Crystal & Symmetry & Method & Effective mass of electrons [m_e] \\
\hline
AmCKO$_5$ & P6$_3$/mmc & DFT-r2SCAN & 19.00 \\
HoIO$_6$Sr & P$\bar{3}$1c & DFT-r2SCAN & 0.71 \\
Br$_6$LiNaNb & P$\bar{3}$1c & r2SCAN+rVV10 & 2.80 \\
C$_4$H$_{12}$Cl$_4$FeP & P6$_3$mc & r2SCAN+rVV10 & 24.00 \\
HfO$_6$SrW & P$\bar{3}$1c & DFT-r2SCAN & 2.40 \\
BaSb2S4 & Cmcm & r2SCAN+rVV10 & 0.31 \\
Mg$_2$PoS & I$\bar{4}$2d & r2SCAN+rVV10 & 0.18 \\
AsHK$_4$ & C2/c & r2SCAN+rVV10 & 0.70 \\